Simulation summary

* non-crystalline Mo₇₇Si₂₃ (at.%): r²SCAN (remark: a learned potential made the glass; not converged) absolute thermoelectric power at 300 K 0.3 μV K⁻¹